DFT results

* Mg2HgS2Se (P3m1, trigonal): HSE03 calculated VBM–CBM gap 1.4 eV
* Ti3VAl2C2 (P3m1, trigonal), +2% biaxial strain in the (0001) plane, other dimensions held: r²SCAN calculated VBM–CBM gap 0.0 eV
* Ga3SbBi2 (P3m1, trigonal): LAK calculated VBM–CBM gap 0.0 eV
* tetragonal PbTiO3 (P4mm, tetragonal): RPBE calculated VBM–CBM gap 1.7 eV